First-principles data

monoclinic HfO2 in P21/c, La on Hf's site next to interstitial H, net spin 2 μB at charge +2 and 1 μB at charge +1 by HSE06 + one-dimensional multiphonon theory (remark: the same atoms are lower as another defect; the host also self-traps holes; from an extrapolated curve; such values missed their lab check badly, and real capture can be far faster) => σ_p (direct multiphonon, 300 K, q = +1) 4.7e-19 cm², σ_p (direct multiphonon, 150 K, q = +1) 3e-21 cm², σ_p (direct multiphonon, 450 K, q = +1) 4.8e-18 cm², hole trapping coefficient at room temperature via direct multiphonon emission, trap charge state +1 prior to capture 3.1e-12 cm³/s, local Arrhenius activation energy of the cross-section for capturing a hole at charge +1, near 300 K 0.17 eV